compound  symmetry  method  maximum polar-mode LO frequency ω_LO [1/cm]  experiment
MgZnSi2P4  I-4  r2SCAN  512  -
beryllium zinc tin arsenide (BeZnSn2As4)  I-4  r2SCAN  502  -
CsTiP2O7  P21/c  r2SCAN+U and HSE06  1243  -
cesium manganese fluoride (Cs3MnF7)  P4/mbm  r2SCAN+U and HSE06  659  -
LaScO2S  P4mm  r2SCAN  579  -
magnesium aluminum tantalum nitride (Mg2AlTaN4)  Pmn21  r2SCAN  875  -
LiCl  P63mc  r2SCAN  445  LiCl (Fm-3m): zone-centre LO phonon 398 cm⁻¹ (derived from TO frequency and measured dielectric constants, Lyddane-Sachs-Teller relation)
CaFe2Ti2P6O24  R3  r2SCAN+U and HSE06  1205  -
AgInSnS4  Imma  r2SCAN  351  -
SrAl2(PO4)2F2  P212121  r2SCAN  1186  -
BaNi2As2O8  R-3  r2SCAN+U and HSE06  908  -
strontium bismuth copper sulfide (SrBiCuS3)  P21/m  r2SCAN  286  -
Bi2GeO5  Cm  r2SCAN  782  -
PrBa2SbO6  R-3  r2SCAN  693  -
yttrium titanium tantalum oxide (YTiTaO6)  P21/c  r2SCAN  860  -
Ag2CuTaTe4  P-42m  r2SCAN and r2SCAN+rVV10  212  -
ZnCu2CaBa2O6  P4/mmm  r2SCAN and HSE06  816  -
terbium iron oxide (TbFeO3)  Pnma  PBEsol+U  618  -
GaPSeS3  P1  r2SCAN  566  -
HfTe5  Cm  r2SCAN and r2SCAN+rVV10  187  -
Na3GaF6  P21/c  r2SCAN  565  -
lutetium zirconium oxide (Lu2ZrO5)  Cmcm  r2SCAN  775  -
α-SrGeP2O8  -  r2SCAN  1230  -
Ba2ZnP2  Ibam  r2SCAN and r2SCAN+rVV10  283  -